First-principles data

We ran r2SCAN+rVV10 on monoclinic (P21/c) HfO2 with Se on 3.12% of the anion sites (stress-free, Hf32O62Se2 cell) and found that its mass density is 10.254 g cm⁻³ and its effective polar phonon frequency is 326 cm⁻¹.